Formula	Case	Functional	Remark	Result
NH₂/NH-terminated amorphous Si₃N₄ (4.3 NH₂/nm², 4.3 NH/nm²)	reaction N-H* + Ru(EtCp)2 → N-Ru(EtCp)* + EtCpH (Ru(EtCp)2 = bis(ethylcyclopentadienyl)ruthenium) at a full inhibitor layer of butylamine (bound by BuNH2 → C4H11N*; 1.7 per nm²), less one molecule per cell,, simulation cell cross-section 1.16 nm²	rev-vdW-DF2//r2SCAN+rVV10	not checked against measurements; its edge-sharing tetrahedra may be unusually reactive; one patch of a glass that a learned potential made; the slab has a lower form	reaction energy (from the separated reactants to the adsorbed products) 1.41 eV
e + WH₂Cl₂ → Cl + WH₂Cl+ + 2e (dissociative ionization, gas phase)	-	PBE0-D3(BJ)//ωB97X-D3(BJ)	not checked against measurements	thermochemical threshold energy at 0 K 12.87 eV
amorphous gallium-zinc oxide (1:1 Ga:Zn)	H atom (of a hydroxyl; nearest O at 0.989 and 1.73 Å; its O has Ga at 1.90 Å (which has 4 O), Zn at 2.14 Å (4 O), Zn at 2.33 Å (4 O)) at interstitial H (charge +1; as a hydroxyl; nearest metals Ga at 2.4 Å, Ga at 2.6 Å, Zn at 2.6 Å, Zn at 2.6 Å and Zn at 2.6 Å)	LAK on r2SCAN geometries	such values missed their lab check, which had only other elements; a learned potential made the glass; includes a lasting rearrangement of the glass	quadrupole coupling C_Q of ²H 0.218 MHz; field-gradient asymmetry η 0.02
reaction cyclo[CH(Si)CHCHCHCH]* → (Cp)* + Si* on Si-terminated C54-TiSi2(111)	-	optB88-vdW//rev-vdW-DF2	not checked against measurements; the surface itself rearranges	reaction energy (each species adsorbed separately) -0.32 eV
bare (110) face of NiAl	Mo(CO)6 adsorbed, simulation cell cross-section 0.92 nm²	RPBE//r2SCAN+rVV10	not checked against measurements	molecular adsorption energy (negative if bound) 1.43 eV
the gas-phase dissociation W(vinyl)F5 → WF5 + C2H3	-	PBE0-D3(BJ)//ωB97X-D3(BJ)	not checked against measurements	bond dissociation energy at 0 K 2.38 eV
diffusion of the Ru self-interstitial along the Σ9 (221)[1-10] symmetric tilt grain boundary in CsCl-type RuAl	-	r2SCAN meta-GGA	not checked against measurements	migration barrier (along [1-10]) 0.39 eV
amorphous In-Zn oxide (In:Zn = 1:3)	O atom (neighbours Zn at 1.96 Å (which has 4 O), Zn at 2.01 Å (4 O), Zn at 2.04 Å (4 O), In at 2.27 Å (5 O); 2.68 Å from the defect) at interstitial H (charge 0; as H on metal; nearest metals Zn at 1.7 Å, Zn at 2.1 Å, Zn at 2.8 Å, Zn at 3.0 Å and Zn at 3.1 Å)	r2SCAN meta-GGA	a learned potential made the glass; the structure isn't a minimum in HSE06; this form is never the stable one in HSE06	isotropic ¹⁷O hyperfine coupling -27.2 MHz; principal ¹⁷O hyperfine value (smallest in size) -14.1 MHz; principal ¹⁷O hyperfine value (middle in size) -14.3 MHz; principal ¹⁷O hyperfine value (largest in size) -53.3 MHz